Calculated properties

r2SCAN meta-GGA predicts that a Ga atom (bonded to 4 O; 3.62 Å from the defect) at an O vacancy (charge +2; the missing O was bonded to 1 In and 2 Ga; nearest metals In at 2.2 Å, Ga at 2.7 Å, Ga at 2.8 Å, In at 3.3 Å and Ga at 3.5 Å) in amorphous In-Ga-Zn-O (In:Ga:Zn = 1:4:1) (remark: such values missed their lab check; a learned potential made the glass) has a C_Q (e²qQ/h) of ⁷¹Ga of 14.3 MHz and an asymmetry ηQ of the quadrupole coupling tensor of 0.80.
LAK on r²SCAN geometries gives a Ga atom (bonded to 4 O; 3.10 Å from the defect) at an O vacancy holding two H (charge +2; as one H on metal and a hydroxyl; the missing O was bonded to 3 Ga; nearest metals Ga at 1.8 Å, Ga at 1.8 Å, Ga at 2.6 Å, Ga at 3.1 Å and Ga at 3.5 Å) in amorphous Ga2O3 (remark: such values missed their lab check; a learned potential made the glass) a C_Q (e²qQ/h) of ⁷¹Ga of -13.3 MHz.
LAK on r²SCAN geometries predicts that a Ga atom (bonded to 4 O; to 5 O without the defect; 2.93 Å from the defect) at an O vacancy (charge +2; the missing O was bonded to 1 Ga and 3 Zn; nearest metals Zn at 2.1 Å, Zn at 2.6 Å, Zn at 2.7 Å, Ga at 2.9 Å and In at 3.5 Å) in InGaZnO4 in the amorphous state (remark: such values missed their lab check; a learned potential made the glass) has a C_Q (e²qQ/h) of ⁷¹Ga of -25.6 MHz.
HSE06 on r²SCAN geometries gives a Ga atom (bonded to 5 O; 3.30 Å from the defect) at interstitial H (charge +1; as a hydroxyl; nearest metals In at 2.5 Å, Ga at 2.7 Å, In at 2.7 Å, In at 2.8 Å and In at 3.1 Å) in amorphous In-Ga-Zn oxide (In:Ga:Zn = 2:1:1) (remark: such values missed their lab check; a learned potential made the glass) a C_Q (e²qQ/h) of ⁷¹Ga of 14.3 MHz.
r²SCAN with semicore states gives a Ga atom (bonded to 4 O at 1.84 to 1.90 Å) (the higher in coupling of 2 such) in amorphous In-Ga-Zn oxide (In:Ga:Zn = 3:2:1) (defect-free, quenched sample 2) (remark: such values missed their lab check; a learned potential made the glass) a C_Q (e²qQ/h) of ⁷¹Ga of 25.5 MHz.
HSE06 on r²SCAN geometries predicts that a Ga atom (bonded to 4 O; 3.63 Å from the defect) at an O vacancy (charge +2; the missing O was bonded to 3 In; nearest metals In at 2.2 Å, In at 2.9 Å, In at 3.0 Å, Zn at 3.1 Å and Ga at 3.6 Å) in amorphous In-Ga-Zn-O (In:Ga:Zn = 2:1:2) (remark: such values missed their lab check; a learned potential made the glass) has a C_Q (e²qQ/h) of ⁷¹Ga of 17.1 MHz.
HSE06 on r²SCAN geometries predicts that a Ga atom (with a share of the trapped electrons; neighbours O at 1.88, 1.88 and 1.89 Å; nearest metal In at 2.67 Å; 1.57 Å from the defect) at an O vacancy (charge 0; the missing O was bonded to 1 In, 2 Ga and 1 Zn; nearest metals Ga at 1.6 Å, In at 1.6 Å, Zn at 1.9 Å, Ga at 3.2 Å and Ga at 3.2 Å) in amorphous In-Ga-Zn-O (In:Ga:Zn = 1:2:1) (remark: such values missed their lab check; a learned potential made the glass; includes a lasting rearrangement of the glass) has a C_Q (e²qQ/h) of ⁷¹Ga of 7.2 MHz and an asymmetry ηQ of the quadrupole coupling tensor of 0.37.
r2SCAN meta-GGA predicts that a Ga atom (bonded to 5 O; 3.10 Å from the defect) at interstitial H (charge -1; as H on metal; nearest metals Ga at 1.7 Å, In at 2.3 Å, Ga at 2.5 Å, In at 2.8 Å and In at 3.1 Å) in amorphous In-Ga-O with In:Ga = 1:5 (remark: such values missed their lab check; a learned potential made the glass; usually not the lowest form at this charge) has a C_Q (e²qQ/h) of ⁷¹Ga of 11.0 MHz and an asymmetry ηQ of the quadrupole coupling tensor of 0.22.